formula & space group & case & method & remark & result & measured \\
\hline
Hf5O6Zr & P-6 & - & HISS & doubtful & theoretical direct gap Eg,dir 0.305 eV & - \\
Al4As2InN3 & I-4m2 & - & DFT-PBEsol & - & formation energy from the elements -0.6 eV per atom & - \\
MgIn2Se4 & I-42m & - & DFT-PBEsol & - & volume per atom 28 A^3/atom & - \\
sphalerite TeZn & - & - & DFT (LDA) & doubtful & relative permittivity εr (electronic contribution, averaged over directions) 9.499; directionally averaged long-wavelength refractive index 3.082 & electronic permittivity 7.3 (cubic, 300 K), refractive index 2.79 (at 1064 nm) \\
B3N2P & I-4m2 & +1.5% biaxial strain parallel to (110) & DFT (r2SCAN) & - & wavenumber of the lowest-lying optical phonon at the Brillouin zone centre (negative if imaginary) 363.8 1/cm & - \\
FRuS & P3m1 & - & rVV10 & - & electronic density of states near the Fermi level (within about 0.2 eV) 0.832 states/eV per atom; average band velocity magnitude at EF 1.416 10⁵ m/s; spin polarization P close to the Fermi level -37.86 %; isotropic shear modulus μ (Hill approximation) 25.09 GPa; E_Hill 65.64 GPa; elastic constant C11 158.3 GPa & - \\
Hg5MgSSe5 & Cm & - & SevenNet-0 (machine-learned potential) & without LO-TO splitting & highest phonon wavenumber at q = 0 (without LO–TO splitting) 273 1/cm & - \\
Li2InCl3 & Immm & - & hybrid DFT (HSE06) & - & formation energy from the elements -1.6 eV per atom & - \\